DFT results

Q: What does r2SCAN+rVV10 give for C16H12FeN8 in C2/c?
A: The 3d-projected electron count per Fe site in the occupied bands is 6.5, the VBM-referenced center of mass of the occupied Fe 3d partial DOS is -1.17 eV, the 2p-projected electron count per C site in the occupied bands is 2.5, the VBM-referenced center of mass of the occupied C 2p partial DOS is -5.95 eV, the 2p-projected electron count per N site in the occupied bands is 3.4 and the VBM-referenced center of mass of the occupied N 2p partial DOS is -5.24 eV.

Q: What does r²SCAN give for NbVFe2Sb2 in Pm?
A: The 5s-projected electron count per Sb site in the occupied bands is 1.5, the EF-referenced center of mass of the occupied Sb 5s partial DOS is -10.54 eV, the 5p-projected electron count per Sb site in the occupied bands is 3.6 and the EF-referenced center of mass of the occupied Sb 5p partial DOS is -4.09 eV.

Task: estimate the r2SCAN+rVV10 result for BiCuP2Se6 in R-3.
Answer: 4p-projected electron count per Se site in the occupied bands 4.4 and VBM-referenced center of mass of the occupied Se 4p partial DOS -2.73 eV

Task: estimate the r2SCAN+rVV10 result for alpha-GeSe in Pnma.
Answer: 4s-projected electron count per Ge site in the occupied bands 1.8, VBM-referenced center of mass of the occupied Ge 4s partial DOS -6.93 eV, 4p-projected electron count per Ge site in the occupied bands 2.0, 4p-projected electron count per Se site in the occupied bands 4.3 and VBM-referenced center of mass of the occupied Se 4p partial DOS -3.16 eV

Q: What does r²SCAN give for Lu2Pd2In in P4/mbm?
A: The 5s-projected electron count per In site in the occupied bands is 1.1, the EF-referenced center of mass of the occupied In 5s partial DOS is -5.77 eV, the 5p-projected electron count per In site in the occupied bands is 2.3 and the EF-referenced center of mass of the occupied In 5p partial DOS is -2.42 eV.

Q: What does r2SCAN+rVV10 give for iron(III) phosphinate in R-3?
A: The 3d-projected electron count per Fe site in the occupied bands is 5.7, the VBM-referenced center of mass of the occupied Fe 3d partial DOS is -4.05 eV, the 1s-projected electron count per H site in the occupied bands is 1.0, the VBM-referenced center of mass of the occupied H 1s partial DOS is -4.37 eV, the 3p-projected electron count per P site in the occupied bands is 1.9 and the VBM-referenced center of mass of the occupied P 3p partial DOS is -5.28 eV.

Task: estimate the r2SCAN+rVV10 result for C18H14Cl2CoN2 in P2/c.
Answer: 2p-projected electron count per N site in the occupied bands 3.6, VBM-referenced center of mass of the occupied N 2p partial DOS -5.45 eV, 1s-projected electron count per H site in the occupied bands 0.7, VBM-referenced center of mass of the occupied H 1s partial DOS -6.34 eV, 3d-projected electron count per Co site in the occupied bands 7.3 and VBM-referenced center of mass of the occupied Co 3d partial DOS -2.01 eV

Q: What does r2SCAN+rVV10 give for Ba2CuTeS5 in Cmc21?
A: The 5p-projected electron count per Te site in the occupied bands is 3.0, the 3p-projected electron count per S site in the occupied bands is 5.0 and the VBM-referenced center of mass of the occupied S 3p partial DOS is -2.28 eV.